DFT results

OFR2 run on NiCuAl2 in Fm-3m (remark: doubtful: it includes the strain energy of another functional's geometry) finished: formation energy = -0.45 eV/atom
PET-OMat-S (machine-learned potential) run on HfIrSb in P-42m finished: formation energy = -0.68 eV/atom
BEEF-vdW run on InBi3Te4 in I4/mmm (remark: doubtful: it includes the strain energy of another functional's geometry) finished: formation energy = -0.14 eV/atom
optB86b-vdW run on TiW2Mn in F-43m (remark: doubtful: it includes the strain energy of another functional's geometry) finished: formation energy = -0.11 eV/atom
r2SCAN+D3(BJ) run on TiMo2S3Se3 in Cm finished: formation energy = -0.99 eV/atom
r2SCAN+D4 run on BiSbOS2 in P4/nmm finished: formation energy = -0.77 eV/atom
LDA run on Na2CdSiSe2S2 in C2 finished: formation energy = -0.87 eV/atom
LDA run on NbW3Ni4Ge4 in Pm (remark: doubtful: it includes the strain energy of another functional's geometry) finished: formation energy = -0.23 eV/atom
r2SCAN+rVV10 run on InGa7P5As3 in Cm finished: formation energy = -0.46 eV/atom
HSE06 run on K2HgCl4 in C2/m finished: formation energy = -1.47 eV/atom
r²SCAN run on Au3Zn5Cu3 in Cm finished: formation energy = -0.16 eV/atom
r²SCAN run on CoIn2 in I4/mcm (remark: doubtful: it includes the strain energy of another functional's geometry) finished: formation energy = 0.06 eV/atom
SevenNet-l3i5 (machine-learned potential) run on Hf2TiSnTe8 in P2/m (remark: doubtful: it includes the strain energy of another functional's geometry) finished: formation energy = -0.61 eV/atom
MS-B86bl run on Ag2HgGeSSe3 in Cm (remark: doubtful: it includes the strain energy of another functional's geometry) finished: formation energy = -0.14 eV/atom
GGA-PBEsol run on Na2Li2ZrS4 in C2/m finished: formation energy = -1.40 eV/atom
GGA-PBEsol run on fluorite-type AuIn2 finished: formation energy = -0.25 eV/atom; vs expt.: formation enthalpy -18 kcal/mol (298.15 K)
r²SCAN run on Sr2Mn4SiGe3 in Amm2 finished: formation energy = -0.45 eV/atom
PET-OMat-S (machine-learned potential) run on In2GaTe3 in C2/m finished: formation energy = -0.27 eV/atom
MACE-MPA-0 (machine-learned potential) run on Rh4CoNi5 in C2/m finished: formation energy = 0.04 eV/atom
GGA-PBEsol run on Y2RuNi in Fm-3m finished: formation energy = -0.32 eV/atom
BLYP run on LaTaO4 in P2/c (remark: doubtful: it includes the strain energy of another functional's geometry) finished: formation energy = -3.41 eV/atom
GGA-PBEsol run on NiSn in P6_3/mmc finished: formation energy = -0.31 eV/atom; vs expt.: NiSn (phase not stated): formation enthalpy -62.7 kJ/mol (298 K)
vdW-DF run on Re2STe3 in P-1 (remark: doubtful: it includes the strain energy of another functional's geometry) finished: formation energy = -0.03 eV/atom
PET-OMat-S (machine-learned potential) run on Y4NbN5 in I4 finished: formation energy = -1.61 eV/atom